Calculated properties

At the r2SCAN level, Ti6Al2C (#225) (nonmagnetic calculation) shows a formation energy from the elements of -0.4 eV/atom.
According to RPBE, Ti3Si2(001) surface (#127) has a DFT-RPBE adsorption energy Ead of molecularly adsorbed N2 of -3.01 eV.
According to r²SCAN+U ΔSCF, scaled to measurement, CsLaP2S6 (P21/c) has an estimated lowest 4f→5d absorption energy of Ce³⁺ of 3.43 eV.
At the the study of a defect in HSE06 (with r²SCAN+rVV10's lattice and size correction) level, a Bi_Cd center in ordered CdGeAs1.5P0.5 (#5) shows a min(ET − EV, EC − ET) for the deepest defect level in HSE06 of 0.05 eV.
According to r2SCAN, Na2UTiO6 (#14) has a bulk elastic modulus of 114 GPa.
According to r2SCAN, CoGaAl (#47) has a formation energy from the elements of -0.3 eV/atom.
According to r2SCAN, PbTiTeO6 (P-31c) has a modulus of elasticity in shear of 45 GPa and a Young's modulus of 119 GPa.
According to r²SCAN+rVV10, Sc4SiTe3 (#13) has an elongation of the Wulff shape of 1.05, a flatness of the equilibrium crystal habit of 1.04, a dominant facet family's share of the equilibrium crystal shape (ECS) area of 51 %, a mean surface energy of the equilibrium morphology of 0.72 J m⁻², an E_f of a 5 nm nanoparticle of -1.101 eV/atom and a degree of sphericity of the equilibrium crystal habit of 0.85.
According to HSE06+D3, CdIn2SnAs4 (#121) has a calculated band gap of 0.5 eV.
At the r²SCAN+rVV10 level, Ba3Pt4Sb4 (Immm) shows a formation energy from the elements of -0.8 eV/atom.
At the band alignment (HSE06, as a correction to r²SCAN+rVV10) level, Sr3Sc2O6(001) surface (#139) (remark: about 0.5 eV more on a face of like energy) shows a lowest carrier injection barrier from InP calculated with the HSE06 hybrid functional of -0.16 eV and a VBO for holes coming from InP (HSE06, most stable face) of -0.16 eV.
According to r2SCAN, ScTa3N4 (Pm-3m) has a theoretical density of 12.54 g/cm^3, an atomization energy per atom of 7.21 eV/atom and a density of states at the Fermi energy of 0.376 per eV per atom.
At the r2SCAN level, BaSn2P2 (#166) shows an elongation of the Wulff shape of 1, a flatness of the equilibrium crystal habit of 1.62, a dominant facet family's share of the equilibrium crystal shape (ECS) area of 51 %, a mean surface energy of the equilibrium morphology of 0.27 J m⁻², an E_f of a 5 nm nanoparticle of -0.518 eV/atom and a degree of sphericity of the equilibrium crystal habit of 0.82.
According to r2SCAN, the (012) surface of NbRhP (Pnma) has a work function φ of 4.3 eV.
According to r2SCAN, the (20-21) surface of Ba3CoN3 (P63/m) has a surface energy per unit area of 0.6 J m⁻².
According to the study of doping limits (r²SCAN+rVV10, against HSE06's band edges), Bi2GeS4 (#160) has an EC − EF at the n-type doping limit of 0.32 eV and a p-type pinning level E_pin − E_VBM of 0.76 eV.